Simulation summary

RPBE on r2SCAN+rVV10 geometries run on short-circuited TiN(111)/Hf0.5Zr0.5O2(001)/TiN(111) capacitor with a polar Pca2_1 film and Ti-terminated electrodes, 8 cation planes thick, ordered alloy, rock-salt TiN strained to fit the film, abrupt single-domain model, polarization counted from cubic fluorite, with 1/2 O removed and 1/2 N added for each outermost cation at its top interface, polarized toward the top interface (remark: the same calculation in HSE06 missed its lab check; the film became distorted at an interface) finished: electron injection barrier at the electrode from which the polarization points away = 0.88 eV, φBn at the interface where P points from the film into the electrode = 0.46 eV, φBp at the interface where P points from the electrode into the film = 3.25 eV, hole barrier Φh at the interface with positive bound polarization charge = 3.68 eV
LDA on r2SCAN+rVV10 geometries run on polar Pca2_1 Hf0.5Zr0.5O2(001) slab between the (110) faces of two molybdenum electrodes shorted together, film of 8 cation layers, cation-ordered alloy, lattice-matched bcc Mo, sharp interfaces and one domain, cubic fluorite as the P = 0 reference, first metal plane of the top electrode made of Ta, P down, away from the top interface (remark: the same calculation in HSE06 missed its lab check) finished: electron injection barrier at the electrode from which the polarization points away = 1.04 eV, φBn at the interface where P points from the film into the electrode = 1.21 eV, φBp at the interface where P points from the electrode into the film = 2.95 eV, hole barrier Φh at the interface with positive bound polarization charge = 2.78 eV
PBEsol on r2SCAN+rVV10 geometries run on (0001)-oriented wurtzite Al0.67Sc0.33N between shorted (110)-oriented molybdenum electrodes, 8 cation planes thick, ordered alloy with zigzag chains of the rarer cation, at -2% biaxial strain, bcc Mo strained to fit the film, abrupt single-domain model (remark: the same calculation in HSE06 missed its lab check; the electrode is strained by up to 6.3%) finished: electron injection barrier at the electrode from which the polarization points away = 0.88 eV, φBn at the interface where P points from the film into the electrode = 1.48 eV, φBp at the interface where P points from the electrode into the film = 2.21 eV, hole barrier Φh at the interface with positive bound polarization charge = 1.61 eV
TASK on r2SCAN+rVV10 geometries run on Pt(111)/Pca2_1-Hf0.5Zr0.5O2(111)/Pt(111) junction in short circuit, 6 cation planes thick, ordered alloy, fcc Pt strained to fit the film, abrupt single-domain model, polarization counted from cubic fluorite, with 1/2 H added for each outermost cation at its top interface, polarized toward the top interface (remark: the same calculation in HSE06 missed its lab check; an electrode reconstructed) finished: electron injection barrier at the electrode from which the polarization points away = 2.86 eV, φBn at the interface where P points from the film into the electrode = 2.56 eV, φBp at the interface where P points from the electrode into the film = 2.46 eV, hole barrier Φh at the interface with positive bound polarization charge = 2.76 eV
TASK on r2SCAN+rVV10 geometries run on short-circuited TiN(111)/HfO2(001)/TiN(111) capacitor with a polar Pca2_1 film and Ti-terminated electrodes, 8 cation planes thick, rock-salt TiN strained to fit the film, abrupt single-domain model, polarization counted from cubic fluorite, with 1/2 F added for each outermost cation at its top interface, polarized toward the top interface (remark: the same calculation in HSE06 missed its lab check) finished: electron injection barrier at the electrode from which the polarization points away = 1.44 eV, φBn at the interface where P points from the film into the electrode = 1.08 eV, φBp at the interface where P points from the electrode into the film = 4.38 eV, hole barrier Φh at the interface with positive bound polarization charge = 4.74 eV
RPBE on r2SCAN+rVV10 geometries run on a shorted capacitor of polar (Pca21) Hf0.5Zr0.5O2 (111) between Ru(0001) electrodes, 6 cation planes thick, ordered alloy, hcp Ru strained to fit the film, abrupt single-domain model, polarization counted from cubic fluorite, with W in place of the metal of the electrode's first plane at its top interface, polarized toward the top interface (remark: the same calculation in HSE06 missed its lab check; the film became distorted at an interface) finished: electron injection barrier at the electrode from which the polarization points away = 1.57 eV, φBn at the interface where P points from the film into the electrode = 1.11 eV, φBp at the interface where P points from the electrode into the film = 2.57 eV, hole barrier Φh at the interface with positive bound polarization charge = 3.02 eV
LDA on r2SCAN+rVV10 geometries run on a shorted capacitor of wurtzite AlN (0001) between Pt(111) electrodes, 8 cation planes thick, fcc Pt strained to fit the film, abrupt single-domain model, with 1/3 H added for each outermost cation at its top interface, polarized away from the top interface (remark: the same calculation in HSE06 missed its lab check; an electrode reconstructed) finished: electron injection barrier at the electrode from which the polarization points away = 2.99 eV, φBn at the interface where P points from the film into the electrode = 3.05 eV, φBp at the interface where P points from the electrode into the film = 1.33 eV, hole barrier Φh at the interface with positive bound polarization charge = 1.28 eV
LDA on r2SCAN+rVV10 geometries run on short-circuited TaN(111)/Hf0.5Zr0.5O2(001)/TaN(111) capacitor with a polar Pca2_1 film and Ta-terminated electrodes, N = 8 cation planes, ordered alloy, strained rock-salt TaN fitted to the film, atomically sharp single-domain model, polarization referenced to cubic fluorite, 1/2 O removed for every outermost cation at the top interface, polarization directed away from the top interface (remark: the same calculation in HSE06 missed its lab check; an electrode reconstructed) finished: electron injection barrier at the electrode from which the polarization points away = 1.01 eV, φBn at the interface where P points from the film into the electrode = 1.54 eV, φBp at the interface where P points from the electrode into the film = 2.99 eV, hole barrier Φh at the interface with positive bound polarization charge = 2.46 eV